DFT results

Formula, Case, Functional, Remark, Differential reaction energy per molecule from 2.38 to 2.86 molecules/nm² (negative = favorable) [eV], Differential reaction energy per molecule from 2.86 to 3.58 molecules/nm² (negative = favorable) [eV]
Mo(110) (clean surface), "ordered monolayer of the sulfonic acid C10H5F17O3S (R-SO3H → RSO3* + ½ H2, R = 1H,1H,2H,2H-perfluorodecyl)", r²SCAN+rVV10 on rev-vdW-DF2 geometries, "not checked against measurements; a small difference, which magnifies errors", -3.5, -3.4